Simulation summary

[transition-state theory on ωB97M-V//r²SCAN+rVV10] hydroxylated m-ZrO2(-111) with 4.5 bridging OH/nm², reaction O-H* + MoO2(acac)2 → O-MoO2(acac)* + Hacac (MoO2(acac)2 = bis(acetylacetonato)dioxomolybdenum), 1.33 nm² cell, gas at 10 Pa (remark: not checked against measurements; with estimated vibrations): Arrhenius activation energy of desorption of the gaseous product (250 °C) = 0.91 eV, log10 of the rate constant of desorption of the gaseous product in s⁻¹ (250 °C) = 8.3
[transition-state theory on optB88-vdW//r²SCAN+rVV10] SiO2 (amorphous, dried, strained exposed Si, 1.4 free OH/nm²), reaction C6H6N* + H2 → aniline + H* at a full inhibitor layer of aniline (bound by aniline → C6H6N* + H*; 1.4 per nm²), 1.45 nm² cell, gas at 10 Pa (remark: r2SCAN+rVV10 missed its lab check on layers' densities and losses; one patch of a glass that a learned potential made; the slab has a lower form): Arrhenius activation energy of desorption of the gaseous product (250 °C) = 0.56 eV, log10 of the rate constant of desorption of the gaseous product in s⁻¹ (250 °C) = 10.6
[transition-state theory on r²SCAN+rVV10] amorphous HfO2 with 6.7 OH per nm², reaction C5H9O2* + H2O → tBuCOOH + OH* at a full inhibitor layer of pivalic acid (bound by tBuCOOH + OH* → C5H9O2* + H2O; 3.3 per nm²), 1.19 nm² cell, gas at 10 Pa (remark: this method missed its lab check on layers' densities and losses; one patch of a glass that a learned potential made): Arrhenius activation energy of desorption of the gaseous product (250 °C) = 0.95 eV, log10 of the prefactor of desorption of the gaseous product in s⁻¹ (250 °C) = 18.9, log10 of the rate constant of desorption of the gaseous product in s⁻¹ (250 °C) = 9.7
[transition-state theory on rev-vdW-DF2//r²SCAN+rVV10] amorphous Si3N4 with 4.3×10¹⁴ cm⁻² NH2 and 4.3×10¹⁴ cm⁻² NH, reaction N-H* + HfCl4 → N-HfCl3* + HCl at a full inhibitor layer of pinacolborane (bound by HBpin + H* → BC6H12O2* + H2; 1.7 per nm²), 1.16 nm² cell, gas at 10 Pa (remark: not checked against measurements; its edge-sharing tetrahedra may be unusually reactive; one patch of a glass that a learned potential made; the separated products may be too high; the slab has a lower form; with estimated vibrations): Arrhenius activation energy of desorption of the gaseous product (250 °C) = 0.52 eV, log10 of the rate constant of desorption of the gaseous product in s⁻¹ (250 °C) = 10.8
[transition-state theory on r²SCAN+rVV10] silicon (100)-(2×1) surface in which every dimer carries one NH2 group and one hydrogen atom (NH2 always on the same side of the row), reaction Ru(tmm)(CO)3 → Ru(tmm)(CO)2* + CO (Ru(tmm)(CO)3 = tricarbonyl(trimethylenemethane)ruthenium), 1.18 nm² cell, gas at 10 Pa (remark: not checked against measurements): Arrhenius activation energy of desorption of the gaseous product (250 °C) = 0.10 eV, log10 of the prefactor of desorption of the gaseous product in s⁻¹ (250 °C) = 13.8, log10 of the rate constant of desorption of the gaseous product in s⁻¹ (250 °C) = 12.9
[transition-state theory on r²SCAN+rVV10] TiN(111), with a full layer of NH in the places of the next N, reaction Mo(CO)6 → Mo(CO)5* + CO, 0.93 nm² cell, gas at 10 Pa (remark: not checked against measurements): Arrhenius activation energy of desorption of the gaseous product (250 °C) = 0.11 eV, log10 of the prefactor of desorption of the gaseous product in s⁻¹ (250 °C) = 13.6, log10 of the rate constant of desorption of the gaseous product in s⁻¹ (250 °C) = 12.5
[transition-state theory on r²SCAN+rVV10] amorphous Al2O3 with 7.2 F per nm², reaction F* + MoCl5 → Cl* + MoFCl4, 1.11 nm² cell, gas at 10 Pa (remark: not checked against measurements; one patch of a glass that a learned potential made; other bonds change too; the slab has a lower form; with estimated vibrations): Arrhenius activation energy of desorption of the gaseous product (250 °C) = 2.73 eV, log10 of the prefactor of desorption of the gaseous product in s⁻¹ (250 °C) = 17.1, log10 of the rate constant of desorption of the gaseous product in s⁻¹ (250 °C) = -9.2